DFT results

DFT-HSE06 run on AuCu5Sn3Bi3 (P3m1), neutral Au interstitial, 36-atom cell, from the pure elements (remark: doubtful: it includes the strain energy of another functional's geometry) finished: energy of formation = -0.1 eV
PET-OMat-S (machine-learned potential) run on ordered Si0.5Sn0.375Ge0.125 (P-43m, #215), neutral H in an interstitial position (H_i), 32-atom supercell, elemental reference states finished: energy of formation = 0.9 eV
DFT-HSE06 run on bis(hydrazine)manganese(II) chloride (MnN4H8Cl2) (C2/m, #12), neutral Cl monovacancy (V_Cl), 45-atom supercell, elemental reference states finished: energy of formation = 4.3 eV
DFT-PBEsol run on Pb3CdZr5 (P63/mcm, #193), neutral Cd-on-Pb antisite defect (Cd_Pb), 36-atom supercell, elemental reference states finished: energy of formation = 0.9 eV
DFT-HSE06 run on SnNiTi10Sb4 (C2, #5), neutral Ti-on-Sb antisite defect (Ti_Sb), 32-atom supercell, elemental reference states (remark: doubtful: it includes the strain energy of another functional's geometry) finished: energy of formation = 2.4 eV
DFT-HSE06 run on Heusler InAu2Zr (Fm-3m, #225), neutral Zr-on-In antisite defect (Zr_In), 32-atom supercell, elemental reference states (remark: doubtful: it includes the strain energy of another functional's geometry) finished: energy of formation = 0.2 eV
DFT-r2SCAN run on Ru7Nb2Ta2Ti3 (Pm, #6), neutral Ru monovacancy (V_Ru) (site 3 of 7), 28-atom supercell, elemental reference states finished: energy of formation = 2.4 eV
MACE-MPA-0 (machine-learned potential) run on BiMnNa (P4/nmm, #129), neutral H in an interstitial position (H_i), 24-atom supercell, elemental reference states finished: energy of formation = -0.1 eV
OFR2 run on Nb3W5 (Im-3m), neutral W-on-Nb antisite, 32-atom cell, W-rich (remark: doubtful: it includes the strain energy of another functional's geometry) finished: energy of formation = -0.2 eV
DFT-PBEsol run on Pd6Y2B (P4/mmm, #123), neutral Pd monovacancy (V_Pd) (14-fold site), 36-atom supercell, elemental reference states finished: energy of formation = 1.0 eV
DFT-PBEsol run on Ga2Mg3GeO8 (Cm, #8), neutral Mg-on-Ga antisite defect (Mg_Ga) (site 2 of 2), 28-atom supercell, elemental reference states finished: energy of formation = 0.3 eV
MACE-MPA-0 (machine-learned potential) run on In2GaAl3N6 (Pm), neutral N interstitial, 24-atom cell, from the pure elements finished: energy of formation = 3.0 eV
DFT-PBEsol run on Sc5Ag4Al (P4/mmm), neutral Ag vacancy (14-fold site), 40-atom cell, from the pure elements finished: energy of formation = 1.6 eV
DFT (LDA) run on HgGa2S2Se2 (P1), neutral Ga vacancy (site 1 of 2), 35-atom cell, from the pure elements (remark: doubtful: it includes the strain energy of another functional's geometry) finished: energy of formation = 4.4 eV
DFT-r2SCAN run on CrRbCl3 (P-1, #2), neutral interstitial Cl (Cl_i), 30-atom supercell, elemental reference states (remark: not the ground state) finished: energy of formation = -1.2 eV
MS0 run on SnAl4Au3Y2 (P-4m2, #115), neutral Al monovacancy (V_Al) (site 1 of 3), 40-atom supercell, elemental reference states (remark: doubtful: it includes the strain energy of another functional's geometry) finished: energy of formation = 2.6 eV